DFT results

Sr₁₆BiCo₇Nb₈O₄₈ in P-1, No. 2 / r2SCAN+U / calculated energy gap 1.0 eV
Th2Mn12P7 in P-6 / r²SCAN / calculated energy gap 0.0 eV
ZnZr₈N₄ in I4/m, No. 87 / r²SCAN / calculated energy gap 0.0 eV
AgCd₂AlO₄ in Pmn2₁, No. 31 / DD-RSH-CAM with spin-orbit coupling / calculated energy gap 2.8 eV
CaPbTe₂ in R-3m, No. 166 / an optimally tuned hybrid with spin-orbit coupling / calculated energy gap 1.2 eV
Ca₂Ga₃ in Fdd2, No. 43 / r²SCAN / calculated energy gap 0.0 eV
magnesium sulphate in Cmcm, No. 63 / an optimally tuned hybrid / calculated energy gap 10.1 eV
Y24Al7RhO48 in P1 / r²SCAN / calculated energy gap 1.1 eV
Ba₄In₂Te₂Se₅ in P4/mbm, No. 127 / DD-r2SCANH with spin-orbit coupling / calculated energy gap 2.9 eV
HfZr₃O₈ in P1, No. 1 / G0W0 with spin-orbit coupling / calculated energy gap 5.9 eV
Li₄Hf₃S₈ in R-3m, No. 166 / HSE06 / calculated energy gap 1.5 eV
Sr5Sn2Bi in I4/mcm / PBEsol / calculated energy gap 0.0 eV
tetraarsenic triselenide in Pnma, No. 62, start: HSE06 / GW (G0W0 from HSE06) / calculated energy gap 2.6 eV
In₂SnTe₄ in I-4, No. 82 / HSE06 / calculated energy gap 0.7 eV
Sn7GeO16 in Immm, no spin / r2SCANh / calculated energy gap 2.8 eV
Ca₄Nb₂O₉ in P2₁/c, No. 14 / HSE06 / calculated energy gap 5.0 eV